First-principles data

Task: estimate the PBE0 result for Lu4B2O9 in P21/c.
Answer: calculated minimum direct band gap 7.49 eV, theoretical density 8.44 g/cm^3 and energy relative to competing phases 37 meV atom⁻¹

Task: estimate the r²SCAN+U result for KMnMoF6 in Pmmm.
Answer: formation energy -2.92 eV/atom

Task: estimate the r²SCAN+U result for LiFeSi2O6 pyroxene in P21/c, monoclinic.
Answer: formation energy -2.68 eV/atom

Task: estimate the r²SCAN result for As1 Bi2 Ca6 in P-62m, hexagonal.
Answer: max. atomic moment 0.19 Bohr magnetons, Js 0.13 T, absolute DOS spin polarization at EF 99 % and lowest energy among non-FM spin configurations, referenced to FM 92 meV per magnetic atom